Simulation summary

SrPbFe4O8 (space group P31m) by r²SCAN → cell volume per atom 14.7 Å³ per atom